Calculated properties

Pd<sub>6</sub>Sn<sub>2</sub>As (palladium tin arsenide) (P-62m) by PBEsol with spin–orbit coupling → ρ(300 K) 18.0 μΩ·cm
intermetallic Ni<sub>3</sub>Sn<sub>4</sub> (R-3m) by PBEsol with spin–orbit coupling → ρ(300 K) 7.1 μΩ·cm; vs measured: Ni3Sn4 (monoclinic, C2/m): resistivity 28.5 μΩ cm
BaPtGe (barium platinum germanide) (P2<sub>1</sub>3) by r²SCAN → ρ(300 K) 36.0 μΩ·cm
CaRhIn4 (Pmma) by r²SCAN → ρ(300 K) 18.0 μΩ·cm
ScZrN (scandium zirconium nitride) (P-6m2) by r²SCAN → ρ(300 K) 48.0 μΩ·cm
ScNbB<sub>4</sub> (scandium niobium boride) (Immm) by r²SCAN → ρ(300 K) 8.0 μΩ·cm
intermetallic Ca<sub>2</sub>In (Pnma) by r²SCAN → ρ(300 K) 110.0 μΩ·cm
intermetallic Y<sub>2</sub>NiIn<sub>8</sub> (P4/mmm) by r²SCAN → ρ(300 K) 18.0 μΩ·cm
Er<sub>3</sub>Cu<sub>4</sub>Si<sub>4</sub> (erbium copper silicide) (Immm) by r²SCAN → ρ(300 K) 20.0 μΩ·cm
CaNiAl9 (P63/mmc) by r²SCAN → ρ(300 K) 16.0 μΩ·cm
NiAs-type IrSn (P6<sub>3</sub>/mmc) by PBEsol with spin–orbit coupling → ρ(300 K) 13.0 μΩ·cm
intermetallic Ca<sub>2</sub>Ni<sub>3</sub>Cu (R-3m) by r²SCAN → ρ(300 K) 22.0 μΩ·cm
La<sub>2</sub>RhN<sub>3</sub> (lanthanum rhodium nitride) (Immm) by r²SCAN → ρ(300 K) 18.0 μΩ·cm
intermetallic ScCd<sub>3</sub> (P6<sub>3</sub>/mmc) by r²SCAN → ρ(300 K) 19.0 μΩ·cm
PuGe<sub>3</sub> (plutonium germanide) (Pm-3m) by PBEsol → ρ(300 K) 61.0 μΩ·cm
ScRhSi<sub>2</sub> (scandium rhodium silicide) (Pnma) by r²SCAN → ρ(300 K) 41.0 μΩ·cm